Sn₂GeSeTe₂ (No. 156); DFT (PBEsol); atomic volume: 27.7 Å3/atom
NiFeB₂(100) surface (No. 31), 9.2 Å film; r2SCAN meta-GGA (remark: doubtful: it includes the strain energy of another functional's geometry); specific surface energy: 3.23 J m-2
PdPtSi(100) surface (No. 119), 8.2 Å film; DFT (PBE) (remark: doubtful); D(E) averaged from about 0.2 eV below to about 0.2 eV above EF: 0.428 states/eV per atom
tantalum nitride, (10-10) film, about 8 Å thick; HSE06 hybrid DFT (remark: doubtful: this k-mesh is coarse for a metal); work function: 3.92 eV
ordered MoSe₀.₇₅Te₁.₂₅ (No. 6); rVV10; D(E) averaged from about 0.4 eV below to about 0.4 eV above EF: 0.368 states/eV per atom
K4AgAuBi2 (C2/m); DFT (PBE); density: 4.979 g/cm³; mean NN distance: 3.221 angstrom; a-axis length: 8.255 angstrom; unit cell dimension b: 10.79 angstrom; unit cell dimension c: 6.581 angstrom; β (conventional cell): 90.56 degrees
manganese(II) oxide (No. 166); PW91; largest on-site spin moment: 4.268 μ_B [measured: ordered moment = 4.45 μB (AF rB1 (rhombohedrally distorted B1), for Mn)]
C54 Al₂Ru; r2SCAN meta-GGA; calculated energy gap between occupied and unoccupied states: 0.167 eV
sodium trisulfide (No. 36); DFT (PBEsol); atomic volume: 20.5 Å3/atom
hexagonal germanium dioxide(0001) surface, 9.6 Å film; PBE+D3(BJ); E_vac − E_CBM: 4.98 eV
MgHfTa2O8 (C2), neutral Hf interstitial, 24-atom cell; PW91; calculated largest energy gap near the Fermi level: 1.898 eV; calculated energy gap between occupied and unoccupied states: 0.058 eV
zinc silicon nitride (No. 166), neutral Si on the Zn site, 28-atom cell, from the pure elements; DFT (PBEsol); formation energy E_f: 2.18 eV
W₂ZnCdO₈ (No. 3); DFT (PBE) (remark: doubtful: it includes the strain energy of another functional's geometry); E_f: -1.87 eV/atom
MoPO₅ (No. 85), neutral P on the Mo site, 28-atom cell; DFT (PBEsol); calculated largest energy gap near the Fermi level: 2.042 eV; calculated energy gap between occupied and unoccupied states: 0.654 eV
Sn4Ge3C (P-43m); DFT (PBEsol); density: 5.878 g/cm³; mean NN distance: 2.410 angstrom; a-axis length: 5.839 angstrom; avg. distance from C to its 4 NNs: 2.285 angstrom; avg. distance from Ge to its 4 NNs: 2.620 angstrom
Be₄CdS₃Se₂ (No. 8); r2SCAN meta-GGA; calculated largest energy gap near the Fermi level: 2.540 eV; calculated energy gap between occupied and unoccupied states: 2.540 eV
ordered In₀.₅Ga₀.₅Te (No. 166), neutral In vacancy, 28-atom cell; r2SCAN meta-GGA; D(E) averaged from about 0.4 eV below to about 0.4 eV above EF: 0.339 states/eV per atom
rutile-type silica(110) surface, 8.9 Å film; PBE+D3(BJ); E_vac − E_CBM: 4.43 eV [measured: SiO2 (phase not stated): electron affinity = 0.9 eV]
Ni₃CoSi₂(010) surface (No. 11), 3.7 Å film; DFT (PBEsol); mean NN distance: 2.310 angstrom; film thickness measured between the outermost atomic centers: 2.307 angstrom; minimum atomic pair distance r_min: 2.275 angstrom
epsilon-titanium hydride, under +1.6% of biaxial strain in the (001) plane; AM05 (remark: doubtful: the average over energy may be far from the value at the Fermi level itself, and can even change the other way); D(E) averaged from about 0.4 eV below to about 0.4 eV above EF: 0.344 states/eV per atom
Te₈S(100) surface (No. 5), 11.0 Å film; DFT (PBEsol); specific surface energy: 0.20 J m-2
MoNbSe₄ (No. 187), neutral Mo vacancy, 24-atom cell, from the pure elements; PET-OMAD-S (machine-learned potential) (remark: doubtful: it includes the strain energy of another functional's geometry); formation energy E_f: 5.07 eV
calcium diazenide (No. 139), neutral N vacancy, 24-atom cell, N-rich; PBE+D4 (remark: doubtful: it includes the strain energy of another functional's geometry); formation energy E_f: 0.38 eV
AgScS₂(112̄0) surface (No. 160), 3.7 Å film; DFT (PBEsol); specific surface energy: 0.47 J m-2